Simulation summary

Within HSE06 ΔSCF on r²SCAN+rVV10 geometries, a C atom (bonded to 3 H and Al; one of 2 alike) of intact adsorbed AlMe2(OiPr) on Si(100)-(2×1), with one F on each dimer atom (coverage 0.85 per nm²) (remark: its lab check passed, but had no case like this; at best metastable, as a reacted form is lower) is found to have a BE(C 1s) relative to E_vac of the surface prior to adsorption (single-line experimental calibration) of 289.73 eV. A C atom (bonded to O and 2 C) of intact adsorbed hexafluoroacetylacetone (enol) on clean Cu2O(111) (coverage 0.81 per nm²) was studied in r²SCAN ΔSCF on r²SCAN+rVV10 geometries (remark: its lab check passed, but had no case like this; another termination may be more stable; the surface is metastable, as it has a lower form; includes a rearrangement of the slab; at best metastable, as a reacted form is lower; less sure, as electrons probably drifted into a level that the hole pulls down), where its BE(C 1s) relative to E_vac of the surface prior to adsorption (single-line experimental calibration) equals 291.51 eV. A C atom (bonded to 3 C and Ru) of intact adsorbed Ru(EtCp)2 on adsorbate-free β-Si3N4(0001) (coverage 0.67 per nm²) was studied in PBEsol ΔSCF on r²SCAN+rVV10 geometries (remark: its lab check passed, but had no case like this; the surface is metastable, as it has a lower form; partly dissociated, with a bond stretched by over 18%; less sure, as electrons probably drifted into a level that the hole pulls down), where its BE(C 1s) relative to E_vac of the surface prior to adsorption (single-line experimental calibration) equals 291.05 eV. A C atom (in C2H6Ga; bonded to 3 H and Ga; one of 2 alike) of reacted GaMe3 (split into C2H6Ga (on As) and CH3 (on Ga)) on clean In0.5Ga0.5As(110) (coverage 0.69 per nm²) was studied in r²SCAN ΔSCF on r²SCAN+rVV10 geometries (remark: its lab check passed, but had no case like this; the alloy is an ordered stand-in; other products may be lower), where its BE(C 1s) relative to E_vac of the surface prior to adsorption (single-line experimental calibration) equals 288.70 eV. A C atom (in C6H18N3Ti; bonded to 3 H and N; one of 6 alike) of the adsorbed product of the step Ti(NMe2)4 → Ti(NMe2)3* + NMe2* on Ir(111) (clean surface) (coverage 0.98 per nm²) was studied in PBEsol ΔSCF on r²SCAN+rVV10 geometries (remark: its lab check passed, but had no case like this; the product may have lower forms), where its C 1s core-level binding energy relative to E_F (calibrated against one experimental peak) equals 285.22 eV. A C atom (bonded to 2 C and N) of intact adsorbed aniline on bare anatase TiO2(101) (coverage 0.86 per nm²) was studied in HSE06 ΔSCF on r²SCAN+rVV10 geometries, where its BE(C 1s) relative to E_vac of the surface prior to adsorption (single-line experimental calibration) equals 291.39 eV. Within PBEsol ΔSCF on r²SCAN+rVV10 geometries, a C atom (in C3H7O; bonded to H, O and 2 C) of reacted iPrOH (split into C3H7O (on Ta) and H (on Ta)) on bare θ-TaN(0001), ending in Ta (coverage 1.12 per nm²) (remark: its lab check passed, but had no case like this; the surface is metastable, as it has a lower form; other products may be lower) is found to have a C 1s core-level binding energy relative to E_F (calibrated against one experimental peak) of 286.55 eV. A C atom (bonded to 3 H and N; one of 4 alike) of intact adsorbed Hf(NEtMe)4 on amorphous Al2O3 with a surface OH density of 7.2 nm⁻² (coverage 0.45 per nm²) was studied in HSE06 ΔSCF on r²SCAN+rVV10 geometries (remark: its lab check passed, but had no case like this; one small patch, and a learned potential made the glass; the surface is metastable, as it has a lower form; at best metastable, as a reacted form is lower), where its BE(C 1s) relative to E_vac of the surface prior to adsorption (single-line experimental calibration) equals 290.61 eV. A C atom (bonded to O and Mo; one of 6 alike) of intact adsorbed Mo(CO)6 on hydroxyl-terminated monoclinic HfO2 (-111) (terminal OH: 2.3 nm⁻², bridging OH: 2.3 nm⁻², H2O: 2.3 nm⁻²) (coverage 0.76 per nm²) was studied in HSE06 ΔSCF on r²SCAN+rVV10 geometries (remark: its lab check passed, but had no case like this; less sure, as electrons probably drifted into a level that the hole pulls down), where its BE(C 1s) relative to E_vac of the surface prior to adsorption (single-line experimental calibration) equals 293.33 eV. A C atom (in a molecule with no bond to the surface; bonded to 2 H, N and C; one of 2 alike) of intact adsorbed SiMe3(NEt2) on (0001) surface of ruthenium with every fcc hollow occupied by one hydrogen atom (coverage 0.99 per nm²) was studied in PBEsol ΔSCF on r²SCAN+rVV10 geometries (remark: its lab check passed, but had no case like this; at best metastable, as a reacted form is lower), where its C 1s core-level binding energy relative to E_F (calibrated against one experimental peak) equals 284.81 eV. Within r²SCAN ΔSCF on r²SCAN+rVV10 geometries, a C atom (in C3H9Si; bonded to 3 H and Si; one of 2 alike) of reacted SiMe3F (split into C3H9Si (on Si and Ti) and F (on Ti)) on bare TiSi2 (001) substrate (C54 phase) (coverage 0.64 per nm²) (remark: its lab check passed, but had no case like this; the thin slab distorts; the surface is metastable, as it has a lower form; other products may be lower) is found to have a C 1s core-level binding energy relative to E_F (calibrated against one experimental peak) of 284.44 eV. Within RPBE ΔSCF on r²SCAN+rVV10 geometries, a C atom (bonded to 3 F and C; C-F 1.33 to 1.35 Å, C-C 1.53 Å) of intact adsorbed hexafluoroacetylacetone (enol) on Pt(111) (clean surface) (coverage 0.94 per nm²) (remark: its lab check passed, but had no case like this) is found to have a C 1s core-level binding energy relative to E_F (calibrated against one experimental peak) of 290.69 eV. A C atom (bonded to H and 2 C, and to 2 Ta of the surface) of intact adsorbed hexafluoroacetylacetone (enol) on bare Ta(110) (coverage 0.81 per nm²) was studied in r²SCAN ΔSCF on r²SCAN+rVV10 geometries (remark: its lab check passed, but had no case like this), where its C 1s core-level binding energy relative to E_F (calibrated against one experimental peak) equals 284.42 eV. A C atom (in a molecule with no bond to the surface; bonded to 3 H and C; one of 4 alike) of intact adsorbed Pd(acac)2 on (101) face of alpha-cristobalite SiO2 carrying 4.9 hydroxyls per square nanometre as single silanols (coverage 0.61 per nm²) was studied in HSE06 ΔSCF on r²SCAN+rVV10 geometries (remark: its lab check passed, but had no case like this), where its BE(C 1s) relative to E_vac of the surface prior to adsorption (single-line experimental calibration) equals 290.76 eV. Within r²SCAN ΔSCF on r²SCAN+rVV10 geometries, a C atom (bonded to 3 H and C; C-C 1.53 Å; one of 3 alike) of intact adsorbed SiH3(NiPr2) on clean AlN(10-10) (coverage 1.08 per nm²) (remark: its lab check passed, but had no case like this; at best metastable, as a reacted form is lower) is found to have a BE(C 1s) relative to E_vac of the surface prior to adsorption (single-line experimental calibration) of 290.68 eV. Within r²SCAN ΔSCF on r²SCAN+rVV10 geometries, a C atom (in C9H24N3Zr; bonded to 3 H and N; one of 3 alike) of the adsorbed product of the step O-H* + Zr(NEtMe)4 → O-Zr(NEtMe)3* + HNEtMe on hydroxylated hexagonal La2O3(0001) (10.0 OH/nm²) (coverage 0.83 per nm²) (remark: its lab check passed, but had no case like this; one of several forms of this termination; the surface is metastable, as it has a lower form; the product may have lower forms; a little less sure, as it converged slowly) is found to have a BE(C 1s) relative to E_vac of the surface prior to adsorption (single-line experimental calibration) of 289.31 eV. A C atom (bonded to 2 F, and to 3 Mo of the surface) of intact adsorbed CF2 on Mo(110) (clean surface) (coverage 0.89 per nm²) was studied in r²SCAN ΔSCF on r²SCAN+rVV10 geometries (remark: its lab check passed, but had no case like this; at best metastable, as a reacted form is lower), where its C 1s core-level binding energy relative to E_F (calibrated against one experimental peak) equals 286.61 eV. Within PBEsol ΔSCF on r²SCAN+rVV10 geometries, a C atom (in C11H25HfN3; bonded to 3 H and N; C-N 1.47 Å) of reacted HfCp(NMe2)3 (turned into C11H25HfN3 (with H2 from the slab, on O)) on hydroxyl-terminated beta-Ga2O3 (010) surface carrying 5.8 OH/nm² at terminal sites and 5.8 OH/nm² at bridging sites (coverage 0.73 per nm²) (remark: its lab check passed, but had no case like this; other products may be lower) is found to have a BE(C 1s) relative to E_vac of the surface prior to adsorption (single-line experimental calibration) of 291.60 eV. An added C atom (bonded to 5 Mo at 1.97 to 2.18 Å; in the electrode's outer plane) at interstitial C (in the electrode's outer plane) in a stack of a-Al2O3 between two Mo(110) contacts (6.2 extra O/nm²) was studied in r²SCAN ΔSCF (remark: atoms' shifts narrowly missed their lab check; one small model of the interface; the stack has a lower, rebuilt form; includes a wider rearrangement of the stack; the oxide's binding energies are probably too high), where its Fermi-level-referenced C 1s binding energy (calibrated with one measured line) equals 282.63 eV. A C atom (bonded to H and 2 C; one of 4 alike) of intact adsorbed benzotriazole on bare Ge(100), with buckled dimers (p(2×2)) (coverage 0.78 per nm²) was studied in HSE06 ΔSCF on r²SCAN+rVV10 geometries (remark: its lab check passed, but had no case like this; less sure, as electrons probably drifted into a level that the hole pulls down), where its BE(C 1s) relative to E_vac of the surface prior to adsorption (single-line experimental calibration) equals 290.46 eV. A C atom (bonded to 3 F, and to Si of the surface) of intact adsorbed CF3 on bare NiSi(010), in the setting Pnma, whose b is the shortest axis (coverage 0.89 per nm²) was studied in r²SCAN ΔSCF on r²SCAN+rVV10 geometries (remark: its lab check passed, but had no case like this; the thin slab distorts; the surface is metastable, as it has a lower form; at best metastable, as a reacted form is lower), where its C 1s core-level binding energy relative to E_F (calibrated against one experimental peak) equals 290.22 eV. Within PBEsol ΔSCF on r²SCAN+rVV10 geometries, a C atom (in CH3; bonded to 3 H, and to Ti of the surface; one of 2 alike) of the adsorbed product of the step InMe2* → InMe* + Me* (earlier: InMe3 dissociates at its bond to Me) on bare TiN(100) (coverage 0.86 per nm²) (remark: its lab check passed, but had no case like this; the program warned about the relaxation's electronic state; the product may have lower forms) is found to have a C 1s core-level binding energy relative to E_F (calibrated against one experimental peak) of 283.10 eV. Within r²SCAN ΔSCF on r²SCAN+rVV10 geometries, a C atom (bonded to 3 H and N; one of 8 alike) of intact adsorbed Sn(NMe2)4 on ZrO2(-111) (monoclinic, hydroxylated, bridging OH at 4.5 nm⁻²) (coverage 0.75 per nm²) (remark: its lab check passed, but had no case like this; a bond of the surface opens) is found to have a BE(C 1s) relative to E_vac of the surface prior to adsorption (single-line experimental calibration) of 289.77 eV. Within PBEsol ΔSCF on r²SCAN+rVV10 geometries, a C atom (in C3H9Si; bonded to 3 H and Si; one of 3 alike) of reacted SiMe3Cl (split into C3H9Si (on O) and Cl (on W)) on (110) surface of tungsten with a 2×1 superstructure of oxygen in threefold hollows at half-monolayer coverage (coverage 0.88 per nm²) (remark: its lab check passed, but had no case like this; other products may be lower) is found to have a C 1s core-level binding energy relative to E_F (calibrated against one experimental peak) of 284.13 eV. A C atom (bonded to H, O and C, and to N of the surface) of intact adsorbed MeCHO on amorphous Si2N2O surface bearing 1.7 NH2, 3.4 OH and 3.4 NH nm⁻² (coverage 0.85 per nm²) was studied in PBEsol ΔSCF on r²SCAN+rVV10 geometries (remark: its lab check passed, but had no case like this; one small patch, and a learned potential made the glass; the surface is metastable, as it has a lower form; at best metastable, as a reacted form is lower), where its BE(C 1s) relative to E_vac of the surface prior to adsorption (single-line experimental calibration) equals 292.63 eV. Within PBEsol ΔSCF on r²SCAN+rVV10 geometries, a surface C atom (bonded to 3 Si, and to C of the adsorbate; level with the adsorbate-free surface's top heavy atom) beside reacted acetylacetone (enol) (split into C5H7O2 (on C and Si) and H (on C)) on bare 4H-SiC(11-20) (coverage 0.93 per nm²) (remark: other products may be lower) is found to have a BE(C 1s) relative to E_vac of the surface prior to adsorption (single-line experimental calibration) of 288.70 eV and an E_B(C 1s) − E_B(substrate C 1s) of 0.60 eV. A C atom (bonded to 3 H and C; 1.5 Å above the adsorbate-free surface's top heavy atom) of intact adsorbed Hf(NEtMe)4 on bare bixbyite In2O3(111) (coverage 0.56 per nm²) was studied in HSE06 ΔSCF on r²SCAN+rVV10 geometries (remark: its lab check passed, but had no case like this), where its BE(C 1s) relative to E_vac of the surface prior to adsorption (single-line experimental calibration) equals 290.48 eV. A C atom (in a molecule with no bond to the surface; bonded to H and 2 C; one of 6 alike) of intact adsorbed benzene on Cu(111) (clean surface) (coverage 1.14 per nm²) was studied in RPBE ΔSCF on r²SCAN+rVV10 geometries (remark: its lab check passed, but had no case like this; a charge-transfer final state, so the main line may lie higher), where its C 1s core-level binding energy relative to E_F (calibrated against one experimental peak) equals 284.40 eV. A C atom (in C3H9Si; bonded to 3 H and Si; one of 3 alike) of the adsorbed product of the step O-H* + SiMe3(NMe2) → O-SiMe3* + HNMe2 on hydroxylated wurtzite ZnO(10-10), with 3.0 terminal OH, 3.0 bridging OH and 3.0 H2O per nm² (coverage 0.75 per nm²) was studied in PBEsol ΔSCF on r²SCAN+rVV10 geometries (remark: its lab check passed, but had no case like this; the product may have lower forms), where its BE(C 1s) relative to E_vac of the surface prior to adsorption (single-line experimental calibration) equals 288.61 eV.